Calculated properties

1. CoAl3 (space group C2/m, #12): r²SCAN density ρ 4.07 g cm⁻³, formation energy with respect to competing phases 1 meV/atom, cohesive energy per atom 4.24 eV atom⁻¹, density of states at the Fermi level 0.24 per eV per atom
2. Al2VTe4 (space group P-3m1, #164): r²SCAN+rVV10 density ρ 4.88 g cm⁻³, formation energy with respect to competing phases 1 meV/atom, cohesive energy per atom 3.76 eV atom⁻¹
3. NiHfS2 (space group P3m1): r²SCAN density ρ 7.48 g cm⁻³, formation energy with respect to competing phases 37 meV/atom, cohesive energy per atom 5.55 eV atom⁻¹
4. tetragonal tungsten bronze Ba3Ta5O15: r²SCAN density ρ 8.13 g cm⁻³, formation energy with respect to competing phases -4 meV/atom, cohesive energy per atom 7.11 eV atom⁻¹, density of states at the Fermi level 0.10 per eV per atom
5. LiCa3ErO5 (space group P21, #4): r²SCAN density ρ 4.74 g cm⁻³, formation energy with respect to competing phases 33 meV/atom
6. NiHf2S4 (space group C2/m, #12): r²SCAN density ρ 6.82 g cm⁻³, formation energy with respect to competing phases 8 meV/atom, cohesive energy per atom 5.71 eV atom⁻¹
7. Na7O3(OH) (space group R3m, #160): r²SCAN+rVV10 density ρ 2.29 g cm⁻³, formation energy with respect to competing phases 46 meV/atom, cohesive energy per atom 3.16 eV atom⁻¹
8. BiSe (space group I4/mmm, #139): vdW-DF3-opt2 density ρ 7.94 g cm⁻³, formation energy with respect to competing phases 101 meV/atom, density of states at the Fermi level 0.23 per eV per atom; vs expt.: BiSe (P-3m1): density = 7.98 g/cm³
9. CuTaO4 (space group Imma, #74): r²SCAN+U+rVV10 density ρ 8.26 g cm⁻³, formation energy with respect to competing phases 136 meV/atom
10. Bi2Zr6N5 (space group R-3m, #166): r²SCAN+rVV10 density ρ 8.48 g cm⁻³, formation energy with respect to competing phases 52 meV/atom, cohesive energy per atom 6.60 eV atom⁻¹, density of states at the Fermi level 0.39 per eV per atom
11. PdXe35 (space group P-6m2, #187): rev-vdW-DF2 density ρ 3.71 g cm⁻³, formation energy with respect to competing phases 103 meV/atom
12. Na2Cu(SO4)2 (space group C2/m, #12): r²SCAN+U density ρ 2.97 g cm⁻³, formation energy with respect to competing phases 18 meV/atom
13. Co3RuAl4 (space group R-3m, #166): r²SCAN density ρ 6.79 g cm⁻³, formation energy with respect to competing phases -3 meV/atom, cohesive energy per atom 4.95 eV atom⁻¹, density of states at the Fermi level 0.20 per eV per atom
14. NiCuZnSn (space group F-43m, #216): r²SCAN density ρ 9.06 g cm⁻³, formation energy with respect to competing phases 138 meV/atom, cohesive energy per atom 3.34 eV atom⁻¹, density of states at the Fermi level 0.24 per eV per atom
15. Ti2BC (space group P21/m, #11): r²SCAN density ρ 4.58 g cm⁻³, formation energy with respect to competing phases 28 meV/atom, cohesive energy per atom 6.75 eV atom⁻¹, density of states at the Fermi level 0.33 per eV per atom
16. HgSn9Se18 (space group C2/m, #12): r²SCAN+rVV10 density ρ 5.92 g cm⁻³, formation energy with respect to competing phases 25 meV/atom, cohesive energy per atom 3.28 eV atom⁻¹, density of states at the Fermi level 0.19 per eV per atom